| formula | symmetry | case | method | remark | electron affinity [eV] |
|---|---|---|---|---|---|
| Pb2RuBiO6 | P21/c | (001) surface, 8.3 Å film | r2SCAN+rVV10 | not the ground state | 3.97 |
| HfZrSnSe6 | R3 | sheet, 1 layer | HSE06+D3 | - | 5.56 |
| TiMnPtAl | F-43m | (110)-oriented surface, thickness t = 8.5 Å | HSE | - | 4.30 |
| ordered ZnSe0.4Te0.6 | Imm2 | (100)-oriented surface, thickness t = 6.3 Å | r²SCAN | - | 3.53 |
| TlCdInBr6 | - | slab model of the (11-20) surface, ca. 10 Å thick, outermost bromine exchanged for iodine | EV93 | - | 3.50 |
| TlI3 | Pnma | (001)-oriented surface, thickness t = 19.1 Å | WC | - | 4.21 |
| ordered Hg0.75Zn0.25S | Cm | (010)-oriented surface, thickness t = 10.1 Å | r²SCAN | - | 4.72 |
| ZrF4 | Ccce | freestanding sheet, 3-layer | EV93 | - | 3.55 |
| Ag2S3 | Fdd2 | (100)-oriented surface, thickness t = 12.0 Å | r²SCAN | - | 4.35 |
| Ga4BNP4 | Cm | (010) surface, 3.6 Å film | HSE | - | 3.39 |
| YScTe3 | P21/m | (010)-oriented surface, thickness t = 8.4 Å | HSE | - | 4.47 |
| inverse perovskite Ba3SiO | - | (001)-oriented surface, thickness t = 3.7 Å | GGA-PBEsol | - | 2.05 |
| Sr3In2As4 | C2/m | (010)-oriented surface, thickness t = 8.7 Å | r²SCAN | - | 2.97 |
| Sc2Te3 | R-3 | (10-10) surface, 8.1 Å film | DFT-LDA | - | 4.81 |
| Mg2ZnN2 | C2/m | (100) surface, 13.9 Å film | r²SCAN | - | 3.40 |
| RbAg3Te2 | C2/m | (110) surface, 4.3 Å film | rev-vdW-DF2 | - | 2.69 |
| PbSb2O6-type MnSb2O6 | - | (11-20)-oriented surface, thickness t = 10.4 Å | HSE | - | 5.58 |
| Rb2SbF5 | Cmcm | (001) surface, 16.9 Å film | DFT-LDA | - | 2.28 |
| LiSnBr3 | P21/m | (010)-oriented surface, thickness t = 8.6 Å | GGA-PBEsol | - | 3.22 |
| InBiS2 | C2/m | (010)-oriented surface, thickness t = 3.7 Å | GGA-PBEsol | - | 4.69 |
| MgCd2S3 | - | (10-10) film, about 10 Å thick ({211} on the underlying cubic axes) | HSE | - | 4.15 |
| CsMgBi | P4/nmm | (100)-oriented surface, thickness t = 12.5 Å | BLYP+D3(BJ) | - | 1.98 |
| Ga4N3As | Cm | (010) surface, 5.0 Å film | DFT-LDA | - | 4.71 |
| NaSrBi | P-62m | (10-10) surface, 21.6 Å film | WC | - | 2.10 |
| Ga4N3P | R3m | (11-20) surface, 5.0 Å film | r2SCAN+SOC | - | 4.25 |
| Cd2Hg2STe3 | R3m | (11-20)-oriented surface, thickness t = 11.2 Å | r²SCAN | - | 4.50 |
| TaGaOCl4 | - | freestanding sheet | r2SCAN+SOC | - | 5.00 |
| La2PtSe | P63/mmc | (11-20)-oriented surface, thickness t = 4.1 Å | r²SCAN | - | 3.12 |
| ScSb5Se6Te3 | Cm | freestanding sheet, 1 layer thick | HISS | doubtful | 3.70 |
| Sc2Zr2O7 | C2/m | (010)-oriented surface, thickness t = 8.9 Å | HSE12 | - | 2.29 |
| ordered GaAs0.8Sb0.2 | I-4 | (100)-oriented surface, thickness t = 18.2 Å | vdW-DF2 | - | 3.98 |
| ZrS2 | - | selenium incorporated on the sulfur sublattice (SeS) in a sheet, 2.08% Se substitution | MS0 | - | 5.14 |